First-principles data

At the PBE0-D3(BJ)/SMD//B3LYP-D4 level, the Ge-Ge bond-breaking attack of HF2⁻(aq) on the GeH(GeH3)2-GeH3 cluster model of germanium (3 extra explicit H2O, [etchant] = 1 M, direct route, no adduct) (remark: this method missed its lab check) shows a Gibbs energy change ΔG for forming the prereaction complex from the separated reactants at 25 °C of 26.9 kJ mol⁻¹, a Gibbs energy of the transition state relative to the separated reactants (Ge-F forms, Ge-Ge breaks and H transfer, 25 °C) of 166.7 kJ/mol and a Gibbs energy ΔG of the post-reactive complex relative to the reactants at infinite separation (25 °C) of 65.7 kJ mol⁻¹. At the PBE0-D3(BJ)/SMD//B3LYP-D4 level, In–Sb bond scission in In(OH)2(H2O)-SbH2, a molecular model of InSb, via acidic hydrolysis with H3O⁺ in water (explicit solvation by 3 extra waters, 1 molar etchant, hydrolytic mechanism) (remark: this method missed its lab check; includes the metal's uptake of water; the metal may hold too few waters) shows a Gibbs energy change ΔG for forming the prereaction complex from the separated reactants at 25 °C of -39.3 kJ mol⁻¹, a Gibbs energy of the first transition state relative to the separated reactants (3 H transfers, 25 °C) of 83.6 kJ/mol, a free-energy change at 25 °C from the separated reactants to the intermediate with the bond unbroken and no new group besides water on the metal of 45.1 kJ mol⁻¹, a ΔG of TS2 vs. separated reactants (In–Sb cleavage, 25 °C) of 66.5 kJ mol⁻¹ and a Gibbs energy ΔG of the post-reactive complex relative to the reactants at infinite separation (25 °C) of 46.5 kJ mol⁻¹.